DFT results

rev-vdW-DF2 predicts that orthorhombic ordered Ta<sub>0.75</sub>Nb<sub>0.25</sub>W (space group #47) has a density of states within about 0.4 eV of the Fermi energy of 0.753 states/eV per atom.

r2SCAN+D3(BJ) gives a two-dimensional (2D) nanosheet of monoclinic niobium titanium tin sulfide NbTi<sub>2</sub>Sn<sub>2</sub>S<sub>10</sub> (space group #12) (2 layers thick) (remark: doubtful: the cells may differ in a second way, such as a distortion that only some of them made, so their differences needn't come from the stated change) a work function φ of 5.9 eV.

GGA-PBEsol predicts that the point defect Nb<sub>Zr</sub> in cubic Laves phase ZrMo<sub>2</sub> (1 out of 8) has a density of states within about 0.4 eV of the Fermi energy of 0.632 states/eV per atom.

SevenNet-0 (machine-learned potential) gives cubic cesium silver lead chloride Cs<sub>2</sub>AgPbCl<sub>6</sub> (space group #225) a volume of 33 Å³ per atom.

vdW-DF-C09 gives vanadium replacing Hf in orthorhombic lutetium scandium hafnium oxide LuScHfO<sub>5</sub> (space group #36) (1 out of 4) (remark: doubtful) a calculated largest eigenvalue gap in the neighborhood of the Fermi level of 2.271 eV.

r²SCAN gives tetragonal intermetallic RuRh<sub>4</sub> (space group #87) a cell length a of 6.004 Å, a c of 3.791 Å, a crystallographic density D<sub>x</sub> of 12.46 g cm⁻³, a mean nearest-neighbour distance of 2.663 Å and a minimum interatomic distance of 2.659 Å.

GGA-PBEsol gives the point defect Ba<sub>Cs</sub> in tetragonal ordered Cs<sub>0.5</sub>K<sub>0.5</sub>ClF (space group #107) (1 out of 5) a substitution energy E<sub>sub</sub> of -3.4 eV.

GGA-PBEsol predicts that orthorhombic Sr<sub>2</sub>CdPAs (space group #36) has a calculated minimum direct band gap of 0.673 eV.

r²SCAN predicts that a (001)-oriented surface of α-cristobalite BeF<sub>2</sub> (5.0 Å thin film) has an electron affinity (EA) of 1.7 eV.

DFT-LDA predicts that the (0001) surface of Pt3In (space group P63/mmc) (6.9 Å film) (remark: doubtful) has a density of states within about 0.2 eV of the Fermi energy of 1.153 states/eV per atom.

AM05 predicts that Sn substituting for Cr (next to 4 Cr and 4 Ti) in TiCr2Mn (space group F-43m) (1 in 16) (remark: doubtful: it includes the strain energy of another functional's geometry) has a substitution energy E<sub>sub</sub> of 1.0 eV.

PET-OMat-S (machine-learned potential) predicts that the (110) surface of ZrPtIn (space group F-43m) (9.0 Å film) has an E<sub>surf</sub> of 1.3 J m⁻².